aluminum nitride (AlN), point defect Cr$_\text{Al}$, charge +2, spin 1/2, about Cs symmetry, nucleus: Al with 4 N at 1.87 to 1.98 Å, 3.12 Å from the atom with the most spin; HSE06 hybrid DFT (remark: the isotropic part lacks core polarization); principal ²⁷Al hyperfine value (smallest in size): 3.50 MHz; principal ²⁷Al hyperfine value (middle in size): 4.56 MHz; principal ²⁷Al hyperfine value (largest in size): 5.71 MHz
theta-alumina, Ga$_\text{Al}$–V$_\text{O}$ center, charge -1, spin 1/2, on the Al site with 4 O at a mean 1.77 Å and the O site with 3 Al at a mean 1.79 Å, about C1 symmetry, nucleus: Al with 5 O at 1.89 to 2.05 Å, with the most spin; HSE06 hybrid DFT (remark: the isotropic part lacks core polarization); principal ²⁷Al hyperfine value (smallest in size): 632 MHz; principal ²⁷Al hyperfine value (middle in size): 633 MHz; principal ²⁷Al hyperfine value (largest in size): 699 MHz